[r²SCAN] tetragonal CaIr2Ga2 (#139): G-modulus = 47.6 GPa, elastic modulus = 126 GPa, Poisson's ratio = 0.32, D_calc = 10.3 g/cm³, K = 119 GPa, elastic anisotropy index Aᵁ = 0.28
[r²SCAN+rVV10] Ba2SiP4-oP56: average Ba Bader charge = 1.38 e, average Si Bader charge = 2.02 e, average P Bader charge = -1.20 e